DFT results

With DFT (PBEsol), we obtain for diffusion of the $\mathrm{Zr_{Ga}}$-$\mathrm{V_{Ga}}$ complex in alpha-gallium(III) nitride (path: the lowest for long-range travel, charge -2) (remark: not checked against measurements) a migration energy of 2.55 eV. Calculations on AlMe2Cl adsorbed on α-quartz SiO2(10-10) with 7.6 vicinal silanols per nm² (0.76 intact molecules per nm²) with HSE06-D3//r2SCAN+rVV10 (remark: the same calculation in r2SCAN+rVV10 missed its lab check) yield an adsorption energy relative to half a free dimethylaluminium chloride molecule, [AlMe2Cl]2 of -0.74 eV. With rev-vdW-DF2//r2SCAN+rVV10, we obtain for the reaction N-H* + SiH(NMe2)3 → N-SiH(NMe2)2* + HNMe2 (first ligand exchange) on AlN(10-10) surface with every top-layer Al capped by one NH$_2$ and every top-layer N capped by one H (slab model with a 0.93 nm² lateral cell) (remark: r2SCAN+rVV10 missed its lab check on barriers; other bonds change too) an E$_a$ (relative to the adsorbed state) of 1.32 eV, an E$_{TS}$ relative to separated reactants of 0.73 eV, an energy barrier of the reverse surface reaction, from adsorbed products of 1.35 eV and an energetic span of the reaction path, desorption included (largest rise from any state to a later one) of 1.32 eV. Calculations on a Si atom (in C2H6Si; bonded to 2 C, and to 3 W of the surface) of the adsorbed product of the step SiMe3* → SiMe2* + Me* (earlier: SiMe3(NMe2) dissociates at its bond to NMe2) on uncovered (110) face of tungsten (adsorbed at a surface density of 0.88 × 10¹⁴ per cm²) with r2SCAN ΔSCF on r2SCAN+rVV10 geometries (remark: not checked against measurements; the product may have lower forms) yield a core-level Si 2p3/2 binding-energy shift (relative to Si bonded to N and 3 C in gaseous SiMe3(NMe2), after adding the adsorbate-free surface's work function) of -1.61 eV, an initial-state part of the Si 2p3/2 shift (relative to Si bonded to N and 3 C in gaseous SiMe3(NMe2), after adding the adsorbate-free surface's work function) of 1.65 eV and a final-state (screening) part of the Si 2p3/2 shift (relative to Si bonded to N and 3 C in gaseous SiMe3(NMe2), after adding the adsorbate-free surface's work function) of -3.26 eV. Calculations on the gas-phase reaction AlH2(CH3CH(CH3)O) → AlH2(CH3) + CH3CHO with r2SCAN-D4//PBE0-D3(BJ) (remark: not checked against measurements) yield a reaction enthalpy at 298 K of 175.6 kJ/mol. Calculations on an O atom (bonded to 2 In and 2 Zn; to 3 In and 1 Zn without the defect; 2.51 Å from the defect) at interstitial H (charge -1; as H on metal; nearest metals Zn at 1.9 Å, In at 1.9 Å, In at 2.1 Å, In at 3.2 Å and In at 3.3 Å) in amorphous In-Ga-Zn oxide (In:Ga:Zn = 2:2:1) with r2SCAN meta-GGA (remark: not checked against measurements; a learned potential made the glass; usually not the lowest form at this charge; without the cell's charged background, about 0.2 eV higher per unit of positive charge; with the core hole its sign may differ) yield an O 1s binding energy shift in the initial-state approximation, relative to the O mean in the pristine film of -0.81 eV and an O 1s BE shift (initial state only, same atom, defective minus pristine) of -0.12 eV. With ωB97X-D3(BJ), we obtain for gaseous GaMe3(PH3)⁺ (doublet, cation of: trimethyl(phosphine)gallium) a max. Hirshfeld spin population per Me ligand of 0.76 and a Hirshfeld spin population on the PH₃ ligand of 0.01. Calculations on an In atom (bonded to 5 O; 2.87 Å from the defect) at an O vacancy holding one H (charge -1; as H on metal; the missing O was bonded to 2 In and 1 Ga; nearest metals In at 1.4 Å, In at 2.1 Å, Ga at 2.7 Å, Ga at 3.2 Å and Zn at 3.2 Å) in amorphous InGaZnO4 of low density (5.53 g/cm³) with r2SCAN meta-GGA (remark: such values missed their lab check, which had only other elements; a learned potential made the glass; it may ionize in a larger cell; metals trap two of the electrons, and in HSE06 such forms are almost never as stable as charge +1) yield a ¹¹⁵In NMR quadrupolar coupling parameter C_Q of -86 MHz and an asymmetry parameter η of the electric field gradient tensor of 0.76. Calculations on dissociative electron capture by gaseous IrH(CO)$_2$ to give Ir(CO)$_2$⁻ and atomic hydrogen with PBE0-D3(BJ)//ωB97X-D3(BJ) (remark: not checked against measurements) yield a thermodynamic threshold energy at 0 K of 0.72 eV. Calculations on a Ga atom (bonded to 5 O; to 6 O without the defect; 2.46 Å from the defect) at an O vacancy (charge +2; the missing O was bonded to 2 In and 2 Ga; nearest metals In at 2.1 Å, Ga at 2.4 Å, Ga at 2.5 Å, In at 2.5 Å and Ga at 3.6 Å) in amorphous In-Ga-O with In:Ga = 1:2 with r2SCAN meta-GGA (remark: not checked against measurements; a learned potential made the glass; without the cell's charged background, about 0.2 eV higher per unit of positive charge; with the core hole its sign may differ) yield a Ga 1s binding energy shift in the initial-state approximation, relative to the Ga mean in the pristine film of -0.14 eV and a Ga 1s BE shift (initial state only, same atom, defective minus pristine) of 0.26 eV. With DD-PBE0 on HSE06 geometries, we obtain for a copper-on-silicon substitution in sinoite (disilicon dinitride oxide) (charge +1, spin 2, about C1 symmetry, nucleus: Si with 1 O at 1.61 Å and 3 N at 1.71 to 1.74 Å, 3.19 Å from the atom with the most spin) a spin density integrated over the atom's Voronoi cell of -0.002 electrons. Calculations on a free-standing 0.99 nm diameter [0001] nanowire of hexagonal ruthenium metal (P6$_3$/mmc) (24 atoms per unit cell, T = 300 K, transport along the wire axis) with r2SCAN meta-GGA (remark: not checked against measurements; magnetic here, unlike the bulk, perhaps spuriously; functionals differ widely on its moments) yield a ballistic Landauer conductance of 6.31 G₀, a ballistic conductance per unit area of 0.641 ×10¹⁵ S/m², an area-normalized ballistic conductance relative to bulk of 0.382, a σ/σ$_{bulk}$ in the constant relaxation time approximation with τ = τ$_{bulk}$ of 0.100 and a fraction of the ballistic conductance carried by the more conductive spin channel of 50 %. With HSE06 on r2SCAN geometries, we obtain for 4H-SiC:Bi (P63mc, [Bi] = 1.3×10²¹ cm⁻³, 2.78% of C sites) (periodic neutral impurity centers of 3m symmetry, hexagonal site with a first shell of 4 Si, pristine r2SCAN lattice vectors, non-SOC calculation) (remark: not checked against measurements; another form is close in energy, and other methods may prefer it; the band is ill-defined, so it's taken as rigid; dopant states pin the Fermi level, so the carrier count is an estimate) an E$_F$ − E$_C$ of 0.356 eV. Calculations on the reaction MoO2Br2(g) + 3 H2(g) → Mo(s) + 2 HBr(g) + 2 H2O(g) with optB88-vdW//rev-vdW-DF2 (remark: this method missed its lab check, putting depositions too far uphill) yield an electronic reaction energy ΔE$_r$ of 0.97 eV, a ΔG$_{rxn}$ (200 °C, each gas at 1 bar) of 1.16 eV, a ΔG$_{rxn}$ (300 °C, each gas at 1 bar) of 1.12 eV and a ΔG$_{rxn}$ (400 °C, each gas at 1 bar) of 1.10 eV. With B2GP-PLYP-D3(BJ)//ωB97X-D3(BJ), we obtain for dissociative electron capture by gaseous B(O)H to give BH⁻ and atomic oxygen (remark: not checked against measurements) a thermodynamic threshold energy at 0 K of 9.49 eV. With r2SCAN molecular dynamics, we obtain for one impact of a neutral 35 eV Ar atom on monoclinic-phase HfO$_2$(-111) without adsorbates (incident along the normal, aimed at a point 0.1 Å from the highest Hf atom, on a line that passes 1.69 Å from O at the top and 0.10 Å from Hf 0.9 Å below the top, slab at 0 K, depths below the host's highest atom, negative above it) (remark: one trajectory, not a mean) an E$_{kin}$ of the slab at 1 fs of 0.00 eV, an E$_{kin}$ of the slab at 6 fs of 0.00 eV, an E$_{kin}$ of the slab at 11 fs of 0.00 eV, an E$_{kin}$ of the slab at 16 fs of 0.02 eV, an E$_{kin}$ of the slab at 21.2 fs of 0.34 eV and an E$_{kin}$ of the slab at 26.2 fs of 4.21 eV. Calculations on ZnCl2 adsorbed on bare β-Ga2O3(010) (coverage 0.73 per nm², intact) with rev-vdW-DF2//r2SCAN+rVV10 (remark: not checked against measurements; the surface is metastable, as it has a lower form; at best metastable, as a reacted form is lower in r2SCAN+rVV10) yield an energy of adsorption, negative when adsorption is favorable of -2.50 eV. Calculations on Mg-doped InAs (F-43m, 2.8×10²⁰ cm⁻³, 1.56% of In sites substituted) (charge-neutral periodic doping, cell fixed to the undoped r2SCAN+rVV10 lattice, dopant site symmetry -43m) with r2SCAN meta-GGA (remark: not checked against measurements) yield an interatomic distance from Mg averaged over its first nearest neighbors (1NN) of 2.582 Å, an off-site displacement of the magnesium atom of 0.00 Å and a mean undoped-host bond length at the substitution site of 2.634 Å. Calculations on the splitting of N$_2$H$_4$* into 2 NH$_2$* on the rhodium (111) facet bearing an acetylacetonate (acac) adlayer of 1.9 ligands per nm² (1.57 nm² cell, acac: acetylacetonate) with harmonic transition-state theory on optB88-vdW//rev-vdW-DF2 (remark: the same calculation in rev-vdW-DF2 missed its lab check on clean surfaces' barriers) yield a log10 k$_f$(200 °C) in s⁻¹ of 7.5, a log10 k$_f$(300 °C) in s⁻¹ of 8.6, a log10 k$_f$(400 °C) in s⁻¹ of 9.4 and a log10 of the backward rate constant in site⁻¹ s⁻¹ at 300 °C and unit coverages of -0.2. With PBEsol ΔSCF on r2SCAN+rVV10 geometries, we obtain for a C atom (in C9H17HfN2; bonded to 3 H and N; one of 4 alike) of the adsorbed product of the step HfCp(NMe2)3 → Hf(C5H5)(NMe2)2* + NMe2* on clean TiN(100) slab (adsorbed at a surface density of 0.86 × 10¹⁴ per cm²) (remark: not checked against measurements; the program warned about the relaxation's electronic state; the product may have lower forms; the hole is probably overscreened in this small cell) a shift in carbon 1s binding energy from that of carbon bonded to 3 H and N in cyclopentadienyltris(dimethylamido)hafnium vapour, on adding the work function of the surface without the adsorbate of -1.45 eV. With scalar-relativistic r2SCAN, we obtain for a single gas-phase pair of neutral Ca and Ru atoms (lowest-lying state found, classical elastic scattering, repulsive part of the interaction, vs. relative kinetic energy) (remark: not checked against measurements) a σ$_{MT}$(E = 100 eV) of 3.73 Å², a σ$_{MT}$(E = 300 eV) of 2.38 Å², a σ$_{MT}$(E = 1000 eV) of 1.32 Å² and a σ$_{MT}$(E = 3000 eV) of 0.655 Å². With r2SCAN meta-GGA, we obtain for an excess Ru atom in non-crystalline AlN (defect charge +2, energetically preferred site of each cell, arithmetic mean over cells) (remark: a learned potential made the glass) a Bader charge on the Ru atom of 0.31 e and a total magnetic moment of 1.3 μ_B. With RPBE//rev-vdW-DF2, we obtain for CH$_3$CHCHC(CH$_3$)O* → CH$_3$CCHC(CH$_3$)O* + H* on Al/Ir-terminated IrAl(110) a forward barrier E$_a$,fwd, referenced to the adsorbed reactant of 0.88 eV and a transition-state energy relative to the gas-phase reactant of 0.49 eV. With G0W0 from r2SCAN + r2SCAN relaxation energies, we obtain for molybdenum in an interstitial position in monoclinic boron carbide (Cm) (remark: a lower state may be missing; less sure for a partly filled d or f shell; a charge may not be stable; the host's gap may be too narrow; not converged with the cell's size; not checked against measurements) an ε(+/0) − E$_v$ of 1.56 eV.